Calculations on Au adatom on free-standing 1L 1H-MoS2 with a V_Mo + 3V_S defect complex of adjacent sites, cut from the upper face (relaxed adsorption geometry, approach from above, periodic sheet of 77 atoms) with HSE06+rVV10 on r2SCAN+rVV10 geometries yield a highest filled level relative to the vacuum (on the atom's side) of -6.05 eV and a lowest empty level relative to the vacuum (on the atom's side) of -5.08 eV.
With r2SCAN+rVV10, we obtain for one Zr adatom on free-standing monolayer 1H-MoS2 with one Mo replaced by Nb (adatom binding site, substrate supercell of 81 atoms) a highest filled level relative to the vacuum (on the atom's side) of -4.05 eV and a lowest empty level relative to the vacuum (on the atom's side) of -3.81 eV.
With HSE06+rVV10 on r2SCAN+rVV10 geometries, we obtain for Li adatom on a free-standing 1T-SnS2 monolayer containing a single top-layer S vacancy (relaxed adsorption geometry, approach from above, periodic sheet of 47 atoms) a highest filled level relative to the vacuum (on the atom's side) of -5.28 eV and a lowest empty level relative to the vacuum (on the atom's side) of -4.65 eV.
With HSE06+rVV10 on r2SCAN+rVV10 geometries, we obtain for free-standing monolayer 1H-MoS2 with two neighbouring empty S columns (sheet supercell, N_atoms = 77) a highest filled level relative to the vacuum of -6.29 eV and a lowest empty level relative to the vacuum of -5.13 eV.
With HSE06+rVV10 on r2SCAN+rVV10 geometries, we obtain for Rh adatom on free-standing h-BN monolayer with one 90°-rotated bond (Stone-Wales defect) (relaxed adsorption geometry, approach from above, periodic sheet of 72 atoms) (remark: the atom heals the defect) a highest filled level relative to the vacuum (on the atom's side) of -5.23 eV and a lowest empty level relative to the vacuum (on the atom's side) of -2.48 eV.
Calculations on single Ta atom on freestanding pristine monolayer WS2 in the 1H phase (adatom binding site, substrate supercell of 81 atoms) with r2SCAN+rVV10 yield a highest filled level relative to the vacuum (on the atom's side) of -4.55 eV and a lowest empty level relative to the vacuum (on the atom's side) of -3.97 eV.
With r2SCAN+rVV10, we obtain for one Al atom on free-standing pristine monolayer 1H-MoS2, at 4% biaxial tension (adatom binding site, substrate supercell of 81 atoms) (remark: the spin state depends on the k-mesh) a highest filled level relative to the vacuum (on the atom's side) of -4.94 eV and a lowest empty level relative to the vacuum (on the atom's side) of -4.83 eV.
With HSE06+rVV10 on r2SCAN+rVV10 geometries, we obtain for one Ga atom on free-standing monolayer 1H-WS2 with a vacancy of one W and three of its S neighbours (cut from the upper face) (where it lands from above, in a periodic sheet of 77 atoms) a highest filled level relative to the vacuum (on the atom's side) of -5.45 eV and a lowest empty level relative to the vacuum (on the atom's side) of -4.69 eV.
Calculations on single Co atom on suspended pristine single-layer h-BN, 6% biaxial tension applied (adatom binding site, substrate supercell of 72 atoms) with r2SCAN+rVV10 yield a highest filled level relative to the vacuum (on the atom's side) of -3.95 eV and a lowest empty level relative to the vacuum (on the atom's side) of -2.19 eV.
With r2SCAN+rVV10, we obtain for one Pd atom on free-standing pristine monolayer h-BN, at 2% biaxial tension (where it lands, in a periodic sheet of 72 atoms) a highest filled level relative to the vacuum (on the atom's side) of -4.76 eV and a lowest empty level relative to the vacuum (on the atom's side) of -2.47 eV.
Calculations on one Pt atom on free-standing monolayer h-BN with a single N vacancy (where it lands from above, in a periodic sheet of 71 atoms) with r2SCAN+rVV10 yield a highest filled level relative to the vacuum (on the atom's side) of -3.81 eV and a lowest empty level relative to the vacuum (on the atom's side) of -2.43 eV.
With r2SCAN+rVV10, we obtain for single Cd adatom on a free-standing pristine hexagonal SiO2 bilayer (adatom binding site, substrate supercell of 84 atoms) a highest filled level relative to the vacuum (on the atom's side) of -5.71 eV and a lowest empty level relative to the vacuum (on the atom's side) of -2.42 eV.